non-crystalline Al2O3 layer over a non-crystalline InGaZn4O7 underlayer, O atom (bonded to 1 Ga at 1.82 Å, 1 Zn at 1.87 Å and 1 In at 2.11 Å; 3.9 Å from the defect's centre; 4.3 Å into the amorphous InGaZn4O7 from the interface) at C on O's site with added H (charge -1; 1.6 Å into the amorphous InGaZn4O7 from the interface) in a stack | HSE06 ΔSCF (remark: atoms' shifts narrowly missed their lab check; one small model of the interface) | E_B − ⟨E_B⟩ for O 1s (average taken inside the amorphous InGaZn4O7 without the defect) -0.50 eV
monoclinic zirconium(IV) oxide (P21/c), Ti(Zr)-V(O) pair, charge +2, on the O site with 3 Zr at 2.05 to 2.16 Å, atom: O with 1 Ti at 1.91 Å and 3 Zr at 2.17 to 2.33 Å, 1.9 Å from the defect | HSE06 ΔSCF on r²SCAN geometries (remark: such values missed their lab check) | O 1s core-level shift relative to the same site in the perfect crystal 0.68 eV | O 1s core-level shift with respect to the site-averaged pristine bulk value 0.93 eV
GaN(0001) with 0.75 ML OH and 0.25 ML H2O together capping every top Ga atom, O atom (in C5HF6O2, which has no bond to the surface; bonded to C; accepting 2 H bonds from O; one of 2 alike) of reacted hexafluoroacetylacetone (enol) (split into C5HF6O2 (with no bond to the surface) and H (on O)), surface coverage 0.95 nm⁻² | PBEsol ΔSCF on r²SCAN+rVV10 geometries (remark: not checked against measurements; the slab has an unscreened polarization field; the surface is metastable, as it has a lower form; other products may be lower) | shift in O 1s binding energy from O bonded to C in gaseous Hhfac -2.45 eV
non-crystalline Al2O3 layer over a non-crystalline SiO2 underlayer, O atom (bonded to 3 Al at 1.78 to 1.92 Å; 2.7 Å from the defect's centre; 0.5 Å into the amorphous Al2O3 from the interface) at interstitial O (charge -2; 0.4 Å into the amorphous SiO2 from the interface) in a stack | HSE06 ΔSCF (remark: atoms' shifts narrowly missed their lab check; one small model of the interface; includes a wider rearrangement of the stack; atoms move off their sites; a lower structure may be missing) | O 1s binding energy shift with respect to the same atom without the defect -1.93 eV